[HSE] As2 Na1 Pt1 Rb1 (C2/c), neutral vacant Na site, 30-atom cell: calculated max. energy gap near E_F = 1.218 eV, calculated energy gap between occupied and unoccupied states = 0.000 eV